1. Ca2PtZn6 in #164: r2SCAN meta-GGA Vzz at the Ca nucleus 0.94 ×10²¹ V/m², EFG asymmetry parameter η at the Ca site 0.00, magnitude of the Ca quadrupole coupling constant 0.932 MHz, frequency of the uppermost Ca NQR line 0.200 MHz, Vzz at the Zn nucleus -3.47 ×10²¹ V/m², EFG asymmetry parameter η at the Zn site 0.76
2. Pb4HgF10 in R-3m: r2SCAN meta-GGA formation energy relative to the convex hull 5 meV/atom, cohesive energy 3.73 eV per atom, density ρ 8.09 g/cc, spin-orbit-corrected formation energy per atom -2.259 eV per atom
3. Ba9Nb2O(CN2)N8 in #2: r2SCAN meta-GGA 11 component of the elastic stiffness tensor in Voigt notation 91.3 GPa, 12 component of the elastic stiffness tensor in Voigt notation 39.8 GPa, 13 component of the elastic stiffness tensor in Voigt notation 48.7 GPa, 22 component of the elastic stiffness tensor in Voigt notation 89.0 GPa, 23 component of the elastic stiffness tensor in Voigt notation 37.6 GPa, 33 component of the elastic stiffness tensor in Voigt notation 116 GPa
4. C20H17F5N2O2 in P1: r2SCAN+rVV10 CBM effective mass 1.40 m_0
5. Li2PaI8 in C2/m: r2SCAN+rVV10 mean Bader basin volume V_Bader of Li 4.3 Å3, mean Bader basin volume V_Bader of Pa 20.8 Å3, mean Bader basin volume V_Bader of I 52.0 Å3
6. Sc2Mg2Rh in #139: r2SCAN meta-GGA density of states at the Fermi level 0.54 per eV per atom
7. Sr2Pd4Sn3As in #115: r2SCAN meta-GGA arsenic 4s occupation number per atom 1.8, As 4s-band center vs. EF (occupied states) -11.08 eV, arsenic 4p occupation number per atom 3.8, As 4p-band center vs. EF (occupied states) -3.27 eV
8. Nb5Au4Si4 in #87: r2SCAN meta-GGA 11 component of the elastic stiffness tensor in Voigt notation 253 GPa, 12 component of the elastic stiffness tensor in Voigt notation 128 GPa, 13 component of the elastic stiffness tensor in Voigt notation 147 GPa, 33 component of the elastic stiffness tensor in Voigt notation 276 GPa, 44 component of the elastic stiffness tensor in Voigt notation 94.1 GPa, 66 component of the elastic stiffness tensor in Voigt notation 41.4 GPa